Computed values

CoFe<sub>2</sub>Ni<sub>6</sub>Y<sub>3</sub> in R-3m | r²SCAN | principal EFG component V<sub>zz</sub> at the Fe site: -5.62 ×10²¹ V/m² | (V<sub>xx</sub> − V<sub>yy</sub>)/V<sub>zz</sub> at the Fe site: 0.00 | principal EFG component V<sub>zz</sub> at the Co site: -0.90 ×10²¹ V/m² | (V<sub>xx</sub> − V<sub>yy</sub>)/V<sub>zz</sub> at the Co site: 0.00 | Co quadrupolar coupling constant C<sub>Q</sub> (absolute value): 9.17 MHz | highest pure quadrupole resonance frequency of cobalt: 1.97 MHz
BaCu<sub>2</sub>Te<sub>2</sub> in Pnma | HSE | calculated direct gap E<sub>g</sub>^dir: 1.23 eV | calculated fundamental gap including spin–orbit effects: 1.05 eV | calculated direct band gap with SOC: 1.05 eV
Ta2W in Cmcm | r²SCAN | density of states at the Fermi level: 0.82 per eV per atom
YMgInSn in Pmmm | r²SCAN | Bader volume averaged over Y sites: 17.7 Å³ | Bader volume averaged over Mg sites: 8.8 Å³ | Bader volume averaged over In sites: 33.5 Å³ | Bader volume averaged over Sn sites: 37.0 Å³
Pd<sub>3</sub>PtSi<sub>4</sub>Sr<sub>2</sub> in P-4m2 | r²SCAN | interband imaginary permittivity ε″ at 3 eV: 4.2 | interband imaginary permittivity ε″ at 5 eV: 5.7
LiSH·H<sub>2</sub>O in C2/m | r2SCAN+rVV10 | mean atomic volume: 11.4 Å3/atom
V2ReSi in Ama2 | r²SCAN | interband imaginary permittivity ε″ at 3 eV: 26 | interband imaginary permittivity ε″ at 5 eV: 10
UBi in R-3m | r2SCAN+rVV10 | principal EFG component V<sub>zz</sub> at the Bi site: -5.42 ×10²¹ V/m² | (V<sub>xx</sub> − V<sub>yy</sub>)/V<sub>zz</sub> at the Bi site: 0.00 | Bi quadrupolar coupling constant C<sub>Q</sub> (absolute value): 55.3 MHz | highest pure quadrupole resonance frequency of bismuth: 9.22 MHz
Ba2Au4InSn3 in P-4m2, 119Sn Mössbauer spectrum | r²SCAN | average isomer shift relative to CaSnO<sub>3</sub> or SnO<sub>2</sub>: 2.02 mm/s
Ni<sub>2</sub>O<sub>4</sub>Si olivine | r2SCAN+U | electron m* (∥ b): 7.5 m₀ | electron effective mass along [001]: 12 m₀ | electron effective mass along [100]: 23 m₀
Cs<sub>2</sub>FeLi<sub>3</sub>O<sub>4</sub> in Ibam | r2SCAN+U | conduction-band effective mass: 43.00 m₀
HgS in P4<sub>2</sub>/mnm | r2SCAN+rVV10 | solar absorptance at zero transmittance: 75 % | visible light transmittance of a 10 nm film: 66 % | hyperbolic spectral bandwidth Δ(ħω): 0.00 eV | average interband ε₂ between 800 and 2500 nm: 2.8